According to r2SCAN, an O vacancy in the near-interface region of SiO$_{2}$ on polar-face 4H-SiC (5.2 Å into the amorphous SiO2 from interface 1, the Si face, (0001), of 4H-SiC against SiO2, total charge 0, reaction: Si-Si + H2 → Si-H + H-Si) (remark: one path at one site in one model; only H's modes are counted; not checked against measurements) has a ZPE correction to E$_{a}$,fwd with ordinary hydrogen (protium) of 0.046 eV, a ΔE$_{ZPE}$‡ (forward, D) of 0.033 eV, a zero-point vibrational energy correction to the reverse activation barrier, ordinary hydrogen (¹H) of -0.100 eV, a ΔZPE of the reverse barrier with deuterium of -0.071 eV, a ZPE(final state) − ZPE(initial state), H isotope of 0.146 eV and a reaction ZPE change, products minus reactants, with D of 0.103 eV. According to r2SCAN, a regular Ga-O bond near the interface of amorphous HfO2 on amorphous InGa3Zn2O8 (2.2 Å into the amorphous InGa3Zn2O8 from interface 1, total charge 0, reaction: Ga-O + H2 → Ga-H + H-O) (remark: one path at one site in one model; the bonds that change differ from those named; only H's modes are counted; not checked against measurements) has a ZPE correction to E$_{a}$,fwd with ordinary hydrogen (protium) of -0.038 eV, a ΔE$_{ZPE}$‡ (forward, D) of -0.027 eV, a zero-point vibrational energy correction to the reverse activation barrier, ordinary hydrogen (¹H) of -0.156 eV, a ΔZPE of the reverse barrier with deuterium of -0.110 eV, a ZPE(final state) − ZPE(initial state), H isotope of 0.118 eV and a reaction ZPE change, products minus reactants, with D of 0.084 eV. According to r2SCAN, O vacancy in the vicinity of the a-InGaZnO$_{4}$/a-Al$_{2}$O$_{3}$ interface (2.0 Å into the amorphous Al2O3 from interface 2, total charge +1, reaction: H in the O vacancy → the vacancy + H on a nearby anion) (remark: one path at one site in one model; an end point may not be fully relaxed; only H's modes are counted; not checked against measurements) has a ZPE correction to E$_{a}$,fwd with ordinary hydrogen (protium) of -0.041 eV, a ΔE$_{ZPE}$‡ (forward, D) of -0.029 eV, a zero-point vibrational energy correction to the reverse activation barrier, ordinary hydrogen (¹H) of -0.158 eV, a ΔZPE of the reverse barrier with deuterium of -0.111 eV, a ZPE(final state) − ZPE(initial state), H isotope of 0.116 eV and a reaction ZPE change, products minus reactants, with D of 0.082 eV. At the r2SCAN level, an O vacancy near the interface of HfO2/SiO2 on Si(001) (model 2) (0.8 Å into the amorphous SiO2 from interface 1, the upper (001) face of Si against SiO2, total charge 0, reaction: Si-Si + H2O → Si-OH + H-Si) (remark: one path at one site in one model; only H's modes are counted, with one too many at the saddle; not checked against measurements) shows a ZPE correction to E$_{a}$,fwd with ordinary hydrogen (protium) of -0.062 eV, a ΔE$_{ZPE}$‡ (forward, D) of -0.044 eV, a zero-point vibrational energy correction to the reverse activation barrier, ordinary hydrogen (¹H) of 0.034 eV, a ΔZPE of the reverse barrier with deuterium of 0.024 eV, a ZPE(final state) − ZPE(initial state), H isotope of -0.096 eV and a reaction ZPE change, products minus reactants, with D of -0.068 eV. According to r2SCAN, a threefold-coordinated Si atom with one dangling bond and three Si neighbours, near the interface between HfO$_{2}$ and Si(001) (0.7 Å into the Si from interface 2, the lower (001) face of Si against HfO2, total charge +1, reaction: Si-H + H in a bond of the channel → bare Si + H2) (remark: one path at one site in one model; only H's modes are counted; the same calculation in HSE06 missed its lab check) has a ZPE correction to E$_{a}$,fwd with ordinary hydrogen (protium) of -0.070 eV, a ΔE$_{ZPE}$‡ (forward, D) of -0.050 eV, a zero-point vibrational energy correction to the reverse activation barrier, ordinary hydrogen (¹H) of -0.019 eV, a ΔZPE of the reverse barrier with deuterium of -0.013 eV, a ZPE(final state) − ZPE(initial state), H isotope of -0.052 eV and a reaction ZPE change, products minus reactants, with D of -0.037 eV. According to r2SCAN+rVV10, an O vacancy near the interface of amorphous SiO2 on monolayer MoS2 (2.5 Å into the amorphous SiO2 from interface 1, total charge 0, reaction: among the atoms of Si-Si + a free H atom, a step that breaks S-H and Si-Si and forms Si-O and Si-H) (remark: one path at one site in one model; a more direct path may be much lower; the start was held apart, and is no minimum; may include a change elsewhere in the stack; more than one step, with one saddle converged; the path dips below its end; only H's modes are counted; not checked against measurements) has a ZPE correction to E$_{a}$,fwd with ordinary hydrogen (protium) of -0.118 eV, a ΔE$_{ZPE}$‡ (forward, D) of -0.084 eV, a zero-point vibrational energy correction to the reverse activation barrier, ordinary hydrogen (¹H) of -0.157 eV, a ΔZPE of the reverse barrier with deuterium of -0.111 eV, a ZPE(final state) − ZPE(initial state), H isotope of 0.039 eV and a reaction ZPE change, products minus reactants, with D of 0.028 eV. According to r2SCAN, O vacancy in the vicinity of the a-InGa$_{3}$Zn$_{2}$O$_{8}$/a-Al$_{2}$O$_{3}$ interface (2.3 Å into the amorphous InGa3Zn2O8 from interface 2, total charge 0, reaction: the O vacancy + H2 → 2 H on its cations) (remark: one path at one site in one model; only H's modes are counted, with one too many at the saddle; not checked against measurements) has a ZPE correction to E$_{a}$,fwd with ordinary hydrogen (protium) of -0.001 eV, a ΔE$_{ZPE}$‡ (forward, D) of -0.001 eV, a zero-point vibrational energy correction to the reverse activation barrier, ordinary hydrogen (¹H) of 0.001 eV, a ΔZPE of the reverse barrier with deuterium of 0.001 eV, a ZPE(final state) − ZPE(initial state), H isotope of -0.002 eV and a reaction ZPE change, products minus reactants, with D of -0.002 eV. At the r2SCAN level, intact Hf–O bond near the amorphous HfO$_{2}$/amorphous SiO$_{2}$ interface (2.1 Å into the amorphous HfO2 from interface 1, total charge 0, reaction: Hf-O + H2 → Hf-H + H-O) (remark: one path at one site in one model; only H's modes are counted; not checked against measurements) shows a ZPE correction to E$_{a}$,fwd with ordinary hydrogen (protium) of 0.054 eV, a ΔE$_{ZPE}$‡ (forward, D) of 0.038 eV, a zero-point vibrational energy correction to the reverse activation barrier, ordinary hydrogen (¹H) of -0.123 eV, a ΔZPE of the reverse barrier with deuterium of -0.087 eV, a ZPE(final state) − ZPE(initial state), H isotope of 0.176 eV and a reaction ZPE change, products minus reactants, with D of 0.125 eV. According to r2SCAN, an N vacancy in the near-interface region of Si$_{3}$N$_{4}$ on polar-face GaN (3.3 Å into the GaN from interface 2, the N face, (000-1), of GaN against Si3N4, total charge +2, reaction: H in the N vacancy → the vacancy + H on a nearby anion) (remark: one path at one site in one model; a higher saddle may be missing; more than one step, with one saddle converged; only H's modes are counted; not checked against measurements) has a ZPE correction to E$_{a}$,fwd with ordinary hydrogen (protium) of 0.133 eV, a ΔE$_{ZPE}$‡ (forward, D) of 0.094 eV, a zero-point vibrational energy correction to the reverse activation barrier, ordinary hydrogen (¹H) of -0.033 eV, a ΔZPE of the reverse barrier with deuterium of -0.023 eV, a ZPE(final state) − ZPE(initial state), H isotope of 0.166 eV and a reaction ZPE change, products minus reactants, with D of 0.117 eV. According to r2SCAN, an ordinary Si-Si bond close to the interface of SiO$_{2}$ with Si$_{0.75}$Ge$_{0.25}$(001) coherently strained to Si (1.6 Å into the Si0.75Ge0.25 from interface 1, total charge 0, reaction: Si-Si + HCl → Si-Cl + H-Si) (remark: one path at one site in one model; more than one step, with one saddle converged; only H's modes are counted; not checked against measurements) has a ZPE correction to E$_{a}$,fwd with ordinary hydrogen (protium) of -0.089 eV, a ΔE$_{ZPE}$‡ (forward, D) of -0.063 eV, a zero-point vibrational energy correction to the reverse activation barrier, ordinary hydrogen (¹H) of -0.094 eV, a ΔZPE of the reverse barrier with deuterium of -0.067 eV, a ZPE(final state) − ZPE(initial state), H isotope of 0.006 eV and a reaction ZPE change, products minus reactants, with D of 0.004 eV. At the r2SCAN level, an O vacancy near the interface of amorphous HfO2 on amorphous In3GaZn2O8 (2.9 Å into the amorphous In3GaZn2O8 from interface 1, total charge +2, reaction: H in the O vacancy + H on a nearby anion → the vacancy + H2) (remark: one path at one site in one model; an end point may not be fully relaxed; more than one step, with one saddle converged; only H's modes are counted; not checked against measurements) shows a ZPE correction to E$_{a}$,fwd with ordinary hydrogen (protium) of -0.127 eV, a ΔE$_{ZPE}$‡ (forward, D) of -0.090 eV, a zero-point vibrational energy correction to the reverse activation barrier, ordinary hydrogen (¹H) of -0.087 eV, a ΔZPE of the reverse barrier with deuterium of -0.062 eV, a ZPE(final state) − ZPE(initial state), H isotope of -0.039 eV and a reaction ZPE change, products minus reactants, with D of -0.028 eV. According to r2SCAN, an O vacancy near the interface between amorphous Al$_{2}$O$_{3}$ and bixbyite In$_{2}$O$_{3}$(001), Al$_{2}$O$_{3}$ on top (4.7 Å into the bixbyite In2O3 from interface 1, total charge +2, reaction: H in the O vacancy + H on a nearby anion → the vacancy + H2) (remark: one path at one site in one model; the H2 is bound to the site; the end is hardly a minimum; only H's modes are counted, with one too many at the saddle; not checked against measurements) has a ZPE correction to E$_{a}$,fwd with ordinary hydrogen (protium) of -0.093 eV, a ΔE$_{ZPE}$‡ (forward, D) of -0.066 eV, a zero-point vibrational energy correction to the reverse activation barrier, ordinary hydrogen (¹H) of -0.047 eV, a ΔZPE of the reverse barrier with deuterium of -0.033 eV, a ZPE(final state) − ZPE(initial state), H isotope of -0.045 eV and a reaction ZPE change, products minus reactants, with D of -0.032 eV. At the r2SCAN level, a Si dangling bond (backed by three Si, a centre of the Pb family) near the interface of SiO$_{2}$ on a Si(110) substrate (0.9 Å into the Si from interface 1, total charge 0, reaction: Si• + HCl → Si-Cl + H) (remark: one path at one site in one model; the released atom ends up bonded, not free; only H's modes are counted; not checked against measurements) shows a ZPE correction to E$_{a}$,fwd with ordinary hydrogen (protium) of -0.146 eV, a ΔE$_{ZPE}$‡ (forward, D) of -0.103 eV, a zero-point vibrational energy correction to the reverse activation barrier, ordinary hydrogen (¹H) of -0.145 eV, a ΔZPE of the reverse barrier with deuterium of -0.103 eV, a ZPE(final state) − ZPE(initial state), H isotope of -0.001 eV and a reaction ZPE change, products minus reactants, with D of -0.001 eV. According to r2SCAN, a gallium dangling bond back-bonded to three nitrogen atoms near the interface of SiO$_{2}$ on polar GaN faces (0.7 Å into the GaN from interface 1, the Ga face, (0001), of GaN against SiO2, total charge +1, reaction: Ga-H + H on an anion → bare Ga + H2) (remark: one path at one site in one model; only H's modes are counted, with one too many at the saddle; not checked against measurements) has a ZPE correction to E$_{a}$,fwd with ordinary hydrogen (protium) of -0.093 eV, a ΔE$_{ZPE}$‡ (forward, D) of -0.066 eV, a zero-point vibrational energy correction to the reverse activation barrier, ordinary hydrogen (¹H) of -0.016 eV, a ΔZPE of the reverse barrier with deuterium of -0.011 eV, a ZPE(final state) − ZPE(initial state), H isotope of -0.077 eV and a reaction ZPE change, products minus reactants, with D of -0.054 eV. According to r2SCAN, a V_O defect in the vicinity of the interface between Al$_{2}$O$_{3}$ and the Ga-terminated (001) surface of GaAs (0.1 Å into the amorphous Al2O3 from interface 1, the upper cation-terminated (001) face of GaAs against Al2O3, total charge +1, reaction: H in the O vacancy → the vacancy + H on a nearby anion) (remark: one path at one site in one model; the products have a lower arrangement; only H's modes are counted; not checked against measurements) has a ZPE correction to E$_{a}$,fwd with ordinary hydrogen (protium) of -0.053 eV, a ΔE$_{ZPE}$‡ (forward, D) of -0.037 eV, a zero-point vibrational energy correction to the reverse activation barrier, ordinary hydrogen (¹H) of -0.170 eV, a ΔZPE of the reverse barrier with deuterium of -0.120 eV, a ZPE(final state) − ZPE(initial state), H isotope of 0.117 eV and a reaction ZPE change, products minus reactants, with D of 0.083 eV. According to r2SCAN, a three-Ga-backed N dangling-bond trap near the HfO₂-on-GaN(0001) interface (1.1 Å into the GaN from interface 2, the N face, (000-1), of GaN against HfO2, total charge 0, reaction: N• + H2 → N-H + H) (remark: one path at one site in one model; the start is hardly a minimum; the released atom ends up bonded, not free; only H's modes are counted; not checked against measurements) has a ZPE correction to E$_{a}$,fwd with ordinary hydrogen (protium) of -0.063 eV, a ΔE$_{ZPE}$‡ (forward, D) of -0.045 eV, a zero-point vibrational energy correction to the reverse activation barrier, ordinary hydrogen (¹H) of -0.096 eV, a ΔZPE of the reverse barrier with deuterium of -0.068 eV, a ZPE(final state) − ZPE(initial state), H isotope of 0.033 eV and a reaction ZPE change, products minus reactants, with D of 0.023 eV. According to r2SCAN, an O-vacancy defect near the Hf$_{0.5}$Zr$_{0.5}$O$_{2}$(100) (orthorhombic)/SiO$_{2}$ (amorphous) interface (1.8 Å into the amorphous SiO2 from interface 1, total charge 0, reaction: Si-Si + H2O → Si-OH + H-Si) (remark: one path at one site in one model; the bonds that change differ from those named; only H's modes are counted; not checked against measurements) has a ZPE correction to E$_{a}$,fwd with ordinary hydrogen (protium) of -0.142 eV, a ΔE$_{ZPE}$‡ (forward, D) of -0.101 eV, a zero-point vibrational energy correction to the reverse activation barrier, ordinary hydrogen (¹H) of -0.076 eV, a ΔZPE of the reverse barrier with deuterium of -0.054 eV, a ZPE(final state) − ZPE(initial state), H isotope of -0.066 eV and a reaction ZPE change, products minus reactants, with D of -0.047 eV. At the r2SCAN level, intact Ga–O bond near the amorphous Al$_{2}$O$_{3}$/amorphous InGaZn$_{4}$O$_{7}$ interface (0.3 Å into the amorphous InGaZn4O7 from interface 1, total charge 0, reaction: Ga-O + H2 → Ga-H + H-O) (remark: one path at one site in one model; an end point may not be fully relaxed; the products have a lower arrangement; only H's modes are counted; not checked against measurements) shows a ZPE correction to E$_{a}$,fwd with ordinary hydrogen (protium) of -0.027 eV, a ΔE$_{ZPE}$‡ (forward, D) of -0.019 eV, a zero-point vibrational energy correction to the reverse activation barrier, ordinary hydrogen (¹H) of -0.126 eV, a ΔZPE of the reverse barrier with deuterium of -0.089 eV, a ZPE(final state) − ZPE(initial state), H isotope of 0.099 eV and a reaction ZPE change, products minus reactants, with D of 0.070 eV. At the r2SCAN level, a regular O atom near the interface of amorphous HfO2 on amorphous InGaZn4O7 (4.0 Å into the amorphous InGaZn4O7 from interface 2, total charge +1, reaction: O-H → H on another O, sought towards the channel's middle) (remark: one path at one site in one model; only H's modes are counted; not checked against measurements) shows a ZPE correction to E$_{a}$,fwd with ordinary hydrogen (protium) of -0.144 eV, a ΔE$_{ZPE}$‡ (forward, D) of -0.102 eV, a zero-point vibrational energy correction to the reverse activation barrier, ordinary hydrogen (¹H) of -0.139 eV, a ΔZPE of the reverse barrier with deuterium of -0.098 eV, a ZPE(final state) − ZPE(initial state), H isotope of -0.005 eV and a reaction ZPE change, products minus reactants, with D of -0.003 eV. According to r2SCAN, a silicon dangling bond back-bonded to three nitrogen atoms near the interface of Si$_{3}$N$_{4}$ on polar Al$_{0.25}$Ga$_{0.75}$N faces (1.0 Å into the amorphous Si3N4 from interface 2, the N face, (000-1), of Al0.25Ga0.75N against Si3N4, total charge +1, reaction: Si-H + H on an anion → bare Si + H2) (remark: one path at one site in one model; the end is hardly a minimum; only H's modes are counted, with one too many at the saddle; not checked against measurements) has a ZPE correction to E$_{a}$,fwd with ordinary hydrogen (protium) of -0.133 eV, a ΔE$_{ZPE}$‡ (forward, D) of -0.094 eV, a zero-point vibrational energy correction to the reverse activation barrier, ordinary hydrogen (¹H) of 0.049 eV, a ΔZPE of the reverse barrier with deuterium of 0.034 eV, a ZPE(final state) − ZPE(initial state), H isotope of -0.182 eV and a reaction ZPE change, products minus reactants, with D of -0.129 eV. According to r2SCAN, O-vacancy defect near the interface between GeO$_{2}$ and Ge(001) (2.1 Å into the amorphous GeO2 from interface 1, total charge 0, reaction: Ge-Ge + H2 → Ge-H + H-Ge) (remark: one path at one site in one model; may include a change elsewhere in the stack; only H's modes are counted; not checked against measurements) has a ZPE correction to E$_{a}$,fwd with ordinary hydrogen (protium) of -0.019 eV, a ΔE$_{ZPE}$‡ (forward, D) of -0.014 eV, a zero-point vibrational energy correction to the reverse activation barrier, ordinary hydrogen (¹H) of -0.097 eV, a ΔZPE of the reverse barrier with deuterium of -0.068 eV, a ZPE(final state) − ZPE(initial state), H isotope of 0.077 eV and a reaction ZPE change, products minus reactants, with D of 0.055 eV. At the r2SCAN level, an ordinary Si-Si bond close to the interface of SiO$_{2}$ with Si$_{0.5}$Ge$_{0.5}$(001) coherently strained to Si (1.6 Å into the Si0.5Ge0.5 from interface 1, total charge 0, reaction: Si-Si + H2 → Si-H + H-Si) (remark: one path at one site in one model; the reactants have a lower arrangement; only H's modes are counted; not checked against measurements) shows a ZPE correction to E$_{a}$,fwd with ordinary hydrogen (protium) of -0.067 eV, a ΔE$_{ZPE}$‡ (forward, D) of -0.048 eV, a zero-point vibrational energy correction to the reverse activation barrier, ordinary hydrogen (¹H) of -0.118 eV, a ΔZPE of the reverse barrier with deuterium of -0.083 eV, a ZPE(final state) − ZPE(initial state), H isotope of 0.050 eV and a reaction ZPE change, products minus reactants, with D of 0.036 eV. According to r2SCAN, host O atom near the interface of a-HfO$_{2}$ on a-In$_{2}$O$_{3}$ (1.0 Å into the amorphous HfO2 from interface 1, total charge +1, reaction: O-H → H on another O, sought towards the channel's middle) (remark: one path at one site in one model; the start is hardly a minimum; only H's modes are counted, with one too many at the saddle; not checked against measurements) has a ZPE correction to E$_{a}$,fwd with ordinary hydrogen (protium) of -0.088 eV, a ΔE$_{ZPE}$‡ (forward, D) of -0.062 eV, a zero-point vibrational energy correction to the reverse activation barrier, ordinary hydrogen (¹H) of -0.130 eV, a ΔZPE of the reverse barrier with deuterium of -0.092 eV, a ZPE(final state) − ZPE(initial state), H isotope of 0.042 eV and a reaction ZPE change, products minus reactants, with D of 0.030 eV. At the r2SCAN level, a threefold-coordinated Ge atom with one dangling bond and three Ge neighbours, near the interface between SiO$_{2}$ and Ge(001) (0.7 Å into the Ge from interface 1, total charge +1, reaction: Ge-H + H in a bond of the channel → bare Ge + H2) (remark: one path at one site in one model; only H's modes are counted; not checked against measurements) shows a ZPE correction to E$_{a}$,fwd with ordinary hydrogen (protium) of -0.065 eV, a ΔE$_{ZPE}$‡ (forward, D) of -0.046 eV, a zero-point vibrational energy correction to the reverse activation barrier, ordinary hydrogen (¹H) of -0.058 eV, a ΔZPE of the reverse barrier with deuterium of -0.041 eV, a ZPE(final state) − ZPE(initial state), H isotope of -0.007 eV and a reaction ZPE change, products minus reactants, with D of -0.005 eV. At the r2SCAN+rVV10 level, a vacant oxygen site near the boundary between (001)-oriented SnO and its amorphous Al$_{2}$O$_{3}$ overlayer (2.7 Å into the SnO from interface 1, total charge +1, reaction: H in the O vacancy → the vacancy + H on a nearby anion) (remark: one path at one site in one model; only H's modes are counted; not checked against measurements) shows a ZPE correction to E$_{a}$,fwd with ordinary hydrogen (protium) of -0.033 eV, a ΔE$_{ZPE}$‡ (forward, D) of -0.023 eV, a zero-point vibrational energy correction to the reverse activation barrier, ordinary hydrogen (¹H) of -0.189 eV, a ΔZPE of the reverse barrier with deuterium of -0.134 eV, a ZPE(final state) − ZPE(initial state), H isotope of 0.157 eV and a reaction ZPE change, products minus reactants, with D of 0.111 eV. According to r2SCAN, O vacancy in the vicinity of the a-InGaZnO$_{4}$/a-HfO$_{2}$ interface (0.5 Å into the amorphous InGaZnO4 from interface 2, total charge +2, reaction: H in the O vacancy + H on a nearby anion → the vacancy + H2) (remark: one path at one site in one model; the reactants have a lower arrangement; only H's modes are counted; not checked against measurements) has a ZPE correction to E$_{a}$,fwd with ordinary hydrogen (protium) of -0.089 eV, a ΔE$_{ZPE}$‡ (forward, D) of -0.063 eV, a zero-point vibrational energy correction to the reverse activation barrier, ordinary hydrogen (¹H) of -0.042 eV, a ΔZPE of the reverse barrier with deuterium of -0.030 eV, a ZPE(final state) − ZPE(initial state), H isotope of -0.047 eV and a reaction ZPE change, products minus reactants, with D of -0.033 eV. According to r2SCAN, O-vacancy defect near the interface between Si$_{4}$O$_{5}$N$_{2}$ and Si(001) (1.9 Å into the amorphous Si4O5N2 from interface 1, total charge +1, reaction: Si-H-Si → Si-Si + H on a nearby anion) (remark: one path at one site in one model; only H's modes are counted; not checked against measurements) has a ZPE correction to E$_{a}$,fwd with ordinary hydrogen (protium) of -0.059 eV, a ΔE$_{ZPE}$‡ (forward, D) of -0.041 eV, a zero-point vibrational energy correction to the reverse activation barrier, ordinary hydrogen (¹H) of -0.161 eV, a ΔZPE of the reverse barrier with deuterium of -0.114 eV, a ZPE(final state) − ZPE(initial state), H isotope of 0.103 eV and a reaction ZPE change, products minus reactants, with D of 0.073 eV. According to r2SCAN, an O vacancy near the interface of amorphous SiO2 on amorphous InGaZnO4 (1.3 Å into the amorphous InGaZnO4 from interface 1, total charge 0, reaction: the O vacancy + H2 → 2 H on its cations) (remark: one path at one site in one model; only H's modes are counted, with one too many at the saddle; not checked against measurements) has a ZPE correction to E$_{a}$,fwd with ordinary hydrogen (protium) of -0.044 eV, a ΔE$_{ZPE}$‡ (forward, D) of -0.031 eV, a zero-point vibrational energy correction to the reverse activation barrier, ordinary hydrogen (¹H) of -0.034 eV, a ΔZPE of the reverse barrier with deuterium of -0.024 eV, a ZPE(final state) − ZPE(initial state), H isotope of -0.009 eV and a reaction ZPE change, products minus reactants, with D of -0.007 eV. According to r2SCAN, threefold-coordinated Si atom bonded to two N and one O, close to the Si$_{2}$N$_{2}$O/Si(001) interface (3.4 Å into the amorphous Si2N2O from interface 2, total charge 0, reaction: Si-H → bare Si + H on a nearby anion) (remark: one path at one site in one model; a route with other bond changes is lower; only H's modes are counted; not checked against measurements) has a ZPE correction to E$_{a}$,fwd with ordinary hydrogen (protium) of -0.015 eV, a ΔE$_{ZPE}$‡ (forward, D) of -0.011 eV, a zero-point vibrational energy correction to the reverse activation barrier, ordinary hydrogen (¹H) of -0.053 eV, a ΔZPE of the reverse barrier with deuterium of -0.038 eV, a ZPE(final state) − ZPE(initial state), H isotope of 0.038 eV and a reaction ZPE change, products minus reactants, with D of 0.027 eV. At the r2SCAN level, an oxygen vacancy close to the interface between amorphous Al$_{2}$O$_{3}$ and ($\bar{2}$01) β-Ga$_{2}$O$_{3}$ (1.1 Å into the amorphous Al2O3 from interface 1, total charge +1, reaction: H in the O vacancy → the vacancy + H on a nearby anion) (remark: one path at one site in one model; the end is hardly a minimum; the products have a lower arrangement; only H's modes are counted; not checked against measurements) shows a ZPE correction to E$_{a}$,fwd with ordinary hydrogen (protium) of -0.061 eV, a ΔE$_{ZPE}$‡ (forward, D) of -0.043 eV, a zero-point vibrational energy correction to the reverse activation barrier, ordinary hydrogen (¹H) of -0.115 eV, a ΔZPE of the reverse barrier with deuterium of -0.081 eV, a ZPE(final state) − ZPE(initial state), H isotope of 0.054 eV and a reaction ZPE change, products minus reactants, with D of 0.038 eV. At the r2SCAN level, an O vacancy near the interface of amorphous Al2O3 on amorphous In3GaZn2O8 (5.1 Å into the amorphous Al2O3 from interface 2, total charge +2, reaction: H in the O vacancy + H on a nearby anion → the vacancy + H2) (remark: one path at one site in one model; the H2 is bound to the site; an end point may not be fully relaxed; only H's modes are counted; not checked against measurements) shows a ZPE correction to E$_{a}$,fwd with ordinary hydrogen (protium) of -0.127 eV, a ΔE$_{ZPE}$‡ (forward, D) of -0.090 eV, a zero-point vibrational energy correction to the reverse activation barrier, ordinary hydrogen (¹H) of -0.041 eV, a ΔZPE of the reverse barrier with deuterium of -0.029 eV, a ZPE(final state) − ZPE(initial state), H isotope of -0.087 eV and a reaction ZPE change, products minus reactants, with D of -0.061 eV. At the r2SCAN level, Si dangling bond (Ge, O, Si back bonds) near the interface in HfO$_{2}$/SiO$_{2}$/Si$_{0.75}$Ge$_{0.25}$(001) strained to match Si (0.6 Å into the Si0.75Ge0.25 from interface 1, the upper (001) face of Si0.75Ge0.25 against SiO2, total charge 0, reaction: Si-H + HF → Si-F + H2) (remark: one path at one site in one model; only H's modes are counted; not checked against measurements) shows a ZPE correction to E$_{a}$,fwd with ordinary hydrogen (protium) of -0.082 eV, a ΔE$_{ZPE}$‡ (forward, D) of -0.058 eV, a zero-point vibrational energy correction to the reverse activation barrier, ordinary hydrogen (¹H) of 0.081 eV, a ΔZPE of the reverse barrier with deuterium of 0.057 eV, a ZPE(final state) − ZPE(initial state), H isotope of -0.163 eV and a reaction ZPE change, products minus reactants, with D of -0.115 eV.